We ran DFT-r2SCAN on Co incorporated on the Ni sublattice (Co_Ni) in orthorhombic Pt₃Ni [No. 47] (1/8 substitution) and found that its density of states within about 0.4 eV of the Fermi energy is 1.133 states/eV per atom, its degree of spin polarisation around E_F is -31.34 %, its total spin magnetic moment of the cell is 17.48 μ_B and its max. atomic spin moment m_s is 2.214 μ_B.
When a (110) film of Sc₂CoGa (~9 Å thick, outermost Ga replaced by Ru) is calculated with DFT-r2SCAN, the density of states within about 0.2 eV of the Fermi energy is 0.784 states/eV per atom and the degree of spin polarisation around E_F is -33.44 %.